At the r2SCAN+rVV10 level, LuSb3O9 (P2_1/m) shows a total magnetic moment per atom of 0.00 μ_B/atom.
At the r2SCAN+rVV10 level, RbAg2Cl3 (Cmcm) shows a total magnetic moment per atom of 0.00 μ_B/atom.
According to GGA-PBEsol, Chevrel-phase BaMo6S8 has a total magnetic moment per atom of 0.00 μ_B/atom.
At the r2SCAN+U level, Ca3V2Si4O14 (C2/c) shows a total magnetic moment per atom of 0.00 μ_B/atom.
At the r2SCAN meta-GGA level, CsAsF6 (R-3) shows a total magnetic moment per atom of 0.00 μ_B/atom.
According to r2SCAN meta-GGA, antiperovskite Fe4N has a total magnetic moment per atom of 2.18 μ_B/atom. In experiments on it, the saturation moment per atom is 1.78 μB (cubic, low temperature).
According to r2SCAN+rVV10, Hg3Bi4Sb2 (P-3m1) has a total magnetic moment per atom of 0.00 μ_B/atom.
According to r2SCAN meta-GGA, CuPdS2 (Pmna) has a total magnetic moment per atom of 0.00 μ_B/atom.
At the HSE06 hybrid DFT level, AlPSe2S2 (C2) shows a total magnetic moment per atom of 0.00 μ_B/atom.
According to r2SCAN meta-GGA, Th2C2Sb (C2/c) has a total magnetic moment per atom of 0.00 μ_B/atom.
At the r2SCANh level, hexagonal Mg3BN3 shows a total magnetic moment per atom of 0.00 μ_B/atom.
According to r2SCAN+rVV10, Cu2ZnSiSe4 (I-4) has a total magnetic moment per atom of 0.00 μ_B/atom.